Calculations on monoclinic Hf2Zr3N5 (space group No. 12) with DFT-PBEsol yield a density of states within about 0.4 eV of the Fermi level of 0.320 states/eV per atom.